Calculated properties

WMo3Se4Te4 in P3m1 was studied in SevenNet-l3i5+D3(BJ) (machine-learned potential), where its average volume per atom equals 22.1 Å³ per atom.
ZnGa2STe3 in P1 was studied in r2SCAN meta-GGA, where its ΔHf equals -0.55 eV atom⁻¹.
BaCaBeSb2 in Cmc21 (at 2 GPa) was studied in HSE06 hybrid DFT, where its average volume per atom equals 28.6 Å³ per atom.
Within r2SCAN meta-GGA, CrMn2Ni in P4/mmm (+0.75% uniaxial strain along [100]) (remark: doubtful) is found to have an average volume per atom of 13.1 Å³ per atom.
Within HSE12, Sr2Ir2AlSi in P4mm (-4.5% biaxial strain in the (001) plane) is found to have an average DOS within approximately ±0.2 eV of the Fermi level of 0.526 states/eV per atom.
GeSi3O8 in C2/m was studied in PET-OMAD-S (machine-learned potential), where its lattice thermal conductivity (κxx + κyy + κzz)/3 at 300 K equals 40.62 W/mK and its directionally averaged lattice thermal conductivity at 300 K without isotope scattering equals 42.31 W/mK.
Within SevenNet-l3i5 (machine-learned potential), lithium niobate-type zinc metagermanate is found to have a max. Γ phonon freq. (computed cell) of 667.6 cm-1.
Within DSH, Ca2GeI6 in R-3m (on the lattice of Sr2GeI6) (remark: doubtful: the k-mesh, or the interpolation on it, may be too coarse) is found to have a calculated minimum direct band gap of 4.337 eV.
Within r2SCAN meta-GGA, CaMgTi2O6 in R3 is found to have an average volume per atom of 11.1 Å³ per atom.
Within PET-OMat-S (machine-learned potential), Co4Ni3Pt3Cu2 in I4/mmm is found to have a transverse wave speed cT in a polycrystalline solid of 2.543 km/s and an elastic Debye temperature θD of 366.5 K.
VW in Fd-3m (-0.75% biaxial strain in the (111) plane) was studied in r2SCAN meta-GGA, where its average DOS within approximately ±0.2 eV of the Fermi level equals 0.893 states/eV per atom, its average electron speed at the Fermi level equals 5.097 10⁵ m/s, its E_strained − E_unstrained equals 1.277 meV atom⁻¹ and its mean in-plane stress (negative in compression) equals -1.905 GPa.
Within DFT (PBEsol), Li2MgCdSb2 in P-4m2 is found to have an average volume per atom of 24.0 Å³ per atom.
Li2TlAs in Fm-3m was studied in DFT-LDA (remark: without LO-TO splitting), where its top zone-centre optical mode equals 275 cm-1.
Within DFT (PBEsol), In2Al2PSb3 in P-4m2 is found to have an electron band mass of 0.05 m_e.
Within HSE06 hybrid DFT, InO (indium(II) oxide) in I4/mmm is found to have a calculated minimum direct band gap of 1.628 eV.
Ti3MoN2 in Imm2 was studied in DFT (PBEsol), where its lowest zone-center optical phonon frequency (negative if imaginary) equals 176.1 cm-1, its electron-phonon coupling strength λ equals 0.567 and its electron mean free path at 300 K equals 2.483 nm.